Computed values

MgTaNbO6 [P42nm] (+2.25% biaxial strain in the (001) plane) was studied in GGA-PBEsol, where its out-of-plane strain ε⊥ for the (001) orientation equals -1.268 %.
Within PET-OMAD-S+D3(BJ) (machine-learned potential), Hf₂SnPtS₈ [P2/m, No. 10] is found to have a lowest zone-centre optic mode frequency (negative when imaginary) of 33.46 1/cm.